With HSE, we obtain for Si on N's site in wurtzite GaN in P63mc (net spin 1 μB at charge 0 and 0 μB at charge -1) an offset ΔQ of the potential energy curve minima for charge states 0 and -1 of 1.50 amu^½ Å and a largest single-atom relaxation between charge states 0 and -1 of 0.08 Å.
Calculations on H interstitial near the amorphous Al₂O₃/amorphous InGaZn₄O₇ interface (d = 1.5 Å from interface 2 into a-Al₂O₃, bonding: 1 O (q = +1), 2 In (q = -1)) with HSE (remark: one site in one model; one charge is only metastable; its depth differs with its charge; this method missed its lab check; includes rebonding) yield a total mass-weighted displacement, +1/-1 of 13.7 amu^½ Å.
With HSE, we obtain for the Cu(In) defect in cubic In₂O₃ (In site type: 6 × O at mean 2.19 Å, spin polarization 2 μB at q = 0 and 1 μB at q = -1, metastable minimum used for q = 0) an offset ΔQ of the potential energy curve minima for charge states 0 and -1 of 2.37 amu^½ Å and a largest single-atom relaxation between charge states 0 and -1 of 0.26 Å.
With HSE, we obtain for S on O's site in monoclinic HfO2 in P21/c (on the O site with 3 Hf neighbours at a mean 2.08 Å, net spin 1 μB at charge +5 and 0 μB at charge +4) (remark: it has rearranged away from the named sites; one charge is never the lowest (negative U); the same atoms are lower as another defect; an unsure charge correction) an offset ΔQ of the potential energy curve minima for charge states +5 and +4 of 4.30 amu^½ Å and a largest single-atom relaxation between charge states +5 and +4 of 0.33 Å.
Calculations on the Fᵢ defect in monoclinic ZrO₂ (μ_tot(q = +1) = 2 μB, μ_tot(q = 0) = 1 μB, q = 0 in a metastable atomic configuration) with r²SCAN (remark: the same atoms are lower as another defect) yield an offset ΔQ of the potential energy curve minima for charge states +1 and 0 of 2.69 amu^½ Å and a largest single-atom relaxation between charge states +1 and 0 of 0.35 Å.
Calculations on the S(O) defect in B1 MgO (total magnetic moment 0 μB for q = +4 and 1 μB for q = +3) with HISS (remark: one charge is never the lowest (negative U); an unsure charge correction) yield an offset ΔQ of the potential energy curve minima for charge states +4 and +3 of 7.57 amu^½ Å and a largest single-atom relaxation between charge states +4 and +3 of 0.98 Å.
With DD-r2SCAN, we obtain for interstitial H next to interstitial O in beta-Si3N4 in P63/m (net spin 0 μB at charge +1 and 1 μB at charge 0) (remark: one charge is never the lowest (negative U)) an offset ΔQ of the potential energy curve minima for charge states +1 and 0 of 2.57 amu^½ Å and a largest single-atom relaxation between charge states +1 and 0 of 0.44 Å.
Calculations on the Bi(Si) defect in quartz (SiO₂) in No. 154 (total magnetic moment 1 μB for q = 0 and 0 μB for q = -1) with HSE yield an offset ΔQ of the potential energy curve minima for charge states 0 and -1 of 14.48 amu^½ Å and a largest single-atom relaxation between charge states 0 and -1 of 1.59 Å.
Calculations on a Si dangling bond back-bonded to three O atoms near the Si(001)/SiO₂ interface, model 4 (distance from interface 1 into the amorphous SiO₂: 3.3 Å) with HSE (remark: one site in one model; its depth differs with its charge; this method missed its lab check; includes rebonding) yield a total mass-weighted displacement, +1/0 of 9.1 amu^½ Å.
Calculations on the Au(In) defect in zinc-blende InP in No. 216 (total magnetic moment 1 μB for q = -1 and 0 μB for q = -2) with HISS yield an offset ΔQ of the potential energy curve minima for charge states -1 and -2 of 2.53 amu^½ Å and a largest single-atom relaxation between charge states -1 and -2 of 0.07 Å.
Calculations on Vac(Si)–Sn(Si) in diamond cubic Si in No. 227 (total magnetic moment 1 μB for q = +1 and 2 μB for q = 0) with HSE (remark: it has rearranged away from the named sites; the spin is unsure) yield an offset ΔQ of the potential energy curve minima for charge states +1 and 0 of 0.67 amu^½ Å and a largest single-atom relaxation between charge states +1 and 0 of 0.04 Å.
Calculations on interstitial Ir in zinc-blende GaAs in F-43m (net spin 1 μB at charge +2 and 2 μB at charge +1) with HSE (remark: the spin is unsure) yield an offset ΔQ of the potential energy curve minima for charge states +2 and +1 of 2.09 amu^½ Å and a largest single-atom relaxation between charge states +2 and +1 of 0.08 Å.
Calculations on oxygen vacancy near the a-Al₂O₃/a-In₃GaZn₂O₈ interface (0.4 Å deep in the a-Al₂O₃ layer measured from interface 2, bonded to 2 Al and 2 Zn) with HSE (remark: one site in one model; one charge is only metastable; a lower structure may be missing; this method missed its lab check; includes rebonding) yield a total mass-weighted displacement, +2/0 of 18.3 amu^½ Å.
Calculations on the Cu(Ge) defect in diamond-cubic Ge (total magnetic moment 1 μB for q = 0 and 2 μB for q = -1) with HISS (remark: the spin is unsure) yield an offset ΔQ of the potential energy curve minima for charge states 0 and -1 of 1.74 amu^½ Å and a largest single-atom relaxation between charge states 0 and -1 of 0.06 Å.
Calculations on Cl on C's site in 4H-SiC in P63mc (on the hexagonal site of C, net spin 0 μB at charge +1 and 1 μB at charge 0) with HISS (remark: the spin is unsure) yield an offset ΔQ of the potential energy curve minima for charge states +1 and 0 of 1.54 amu^½ Å and a largest single-atom relaxation between charge states +1 and 0 of 0.27 Å.
Calculations on nitrogen vacancy near the Al₂O₃/GaN(0001) interface (4.1 Å into GaN from interface 1, Ga-face GaN (0001) / Al₂O₃, 4-fold Ga coordination) with HSE (remark: one site in one model; this method missed its lab check) yield a total mass-weighted displacement, +3/+1 of 7.7 amu^½ Å.
With r²SCAN, we obtain for the Bᵢ defect in zinc-blende Si₀.₅Ge₀.₅ in No. 216 (ordered-alloy cell, spin magnetization 0 μB with defect charge +1 and 1 μB with defect charge 0, defect charge 0 taken in a metastable atomic arrangement) (remark: one charge is never the lowest (negative U)) an offset ΔQ of the potential energy curve minima for charge states +1 and 0 of 1.86 amu^½ Å and a largest single-atom relaxation between charge states +1 and 0 of 0.23 Å.
Calculations on Os on Al's site in α-Al2O3 in R-3c (net spin 1 μB at charge -2 and 0 μB at charge -3) with HSE (remark: one charge is never the lowest (negative U)) yield an offset ΔQ of the potential energy curve minima for charge states -2 and -3 of 6.90 amu^½ Å and a largest single-atom relaxation between charge states -2 and -3 of 0.77 Å.
Calculations on O interstitial near the amorphous HfO₂/amorphous InGaZnO₄ interface (1.8 Å into the amorphous HfO2 from interface 1, bonded to 3 Hf at charge +2, bonded to 1 Ga + 2 Hf + 1 In at charge -2) with HSE (remark: one site in one model; the defect moves or rebonds away from this site; its depth differs with its charge; this method missed its lab check; includes rebonding) yield a total mass-weighted displacement, 0/-2 of 32.0 amu^½ Å.
With HSE, we obtain for a near-interface N vacancy in SiO₂/Si₃N₄ (interface 2, depth 6.2 Å into a-Si₃N₄, 3 silicon neighbors) (remark: one site in one model; the glass itself may hold the carrier; a nearby site is lower; a lower state of another sort isn't counted; includes a wider rearrangement of the stack; not converged with the cell's size; this method missed its lab check; includes rebonding) a total mass-weighted displacement, +3/+1 of 13.7 amu^½ Å.
Calculations on a C vacancy near the interface of SiO2 on the polar faces of 4H-SiC (5.8 Å into the 4H-SiC from interface 2, the C face, (000-1), of 4H-SiC against SiO2, at a site bonded to 4 Si) with HSE (remark: one site in one model; this method missed its lab check; includes rebonding) yield a total mass-weighted displacement, 0/-2 of 5.0 amu^½ Å.
With HSE, we obtain for oxygen vacancy near the a-HfO₂/a-InGaZn₄O₇ interface (0.2 Å deep in the a-HfO₂ layer measured from interface 1, bonded to 2 Hf and 1 Zn) (remark: one site in one model; one charge is only metastable; the defect moves or rebonds away from this site; a lower structure may be missing; this method missed its lab check; includes rebonding) a total mass-weighted displacement, +2/0 of 23.6 amu^½ Å.
With DD-r2SCAN, we obtain for Vac(In)–Li(Zn) in InGaZnO₄ in No. 10 (ordered-cation cell, In site, coordination number 6 (O), d_avg = 2.19 Å, M = 2 μB (q = -2), M = 1 μB (q = -3)) (remark: one charge is never the lowest (negative U); the pair isn't bound at some charges) an offset ΔQ of the potential energy curve minima for charge states -2 and -3 of 3.07 amu^½ Å and a largest single-atom relaxation between charge states -2 and -3 of 0.19 Å.
With HISS, we obtain for a vacancy of C in C in Fd-3m (net spin 2 μB at charge 0 and 3 μB at charge -1, in a metastable form at charge 0) an offset ΔQ of the potential energy curve minima for charge states 0 and -1 of 0.39 amu^½ Å and a largest single-atom relaxation between charge states 0 and -1 of 0.05 Å.